Computed values

## SrSn5 (010) (space group Immm, no. 71), slab thickness = 6.9 Å
r²SCAN results
remark: doubtful: the k-mesh, or the interpolation on it, may be too coarse
work function: 4.02 eV

## Cu2HgSiSe2Te2 (110) (space group Fmm2, no. 42), slab thickness = 5.9 Å
r²SCAN results
mean distance to the nearest neighbour: 2.417 Å
distance between the film's outermost nuclei: 5.883 Å
shortest distance between two atoms: 2.205 Å

## Ti4FeRh (space group P4/mmm), (110) surface, 8.5 Å film
GGA-PBEsol results
work function: 4.22 eV

## MgV2Ga4 (space group I4/mmm, no. 139)
PBEsol+DMFT results
largest lasting moment of a d shell in the paramagnet: 0.561 μB
largest instantaneous moment of a d shell: 1.981 μB

## Ba2Ta2O7 (space group C2/m), neutral Ta vacancy, 33-atom cell
GGA-PBEsol results
net spin moment of the cell: 1 μB
largest spin moment on one atom: 0.320 μB

## Cr2Co (space group I4/mmm, no. 139), neutral V_Cr defect, 27-atom supercell, Co-rich conditions
LDA results
remark: doubtful: it includes the strain energy of another functional's geometry
formation energy: 3.03 eV

## Li2RuSnO6 (space group Pnn2, no. 34)
vdW-DF results
remark: doubtful: the smearing may have much effect on the result
magnetic moment: 0.18 μB per atom

## Sr3Ga2O6 (space group I4/mmm, no. 139)
SevenNet-l3i5 (machine-learned potential) results
formation energy: -2.40 eV per atom

## Al2SiO5 (space group Cmcm, no. 63)
HSE06 results
hole mass (harmonic mean over directions): 1.877 m_e

## LaYRuCu (space group F-43m), (110) surface, 12.2 Å film
HSE06 results
calculated band gap: 0.00 eV

## half-Heusler GdNiBi
GGA-PBEsol results
largest spin moment on one atom: 6.970 μB

## ZnSb2 (001) (space group P2_1/c, no. 14), slab thickness = 4.3 Å
GGA-PBEsol results
electron affinity: 4.44 eV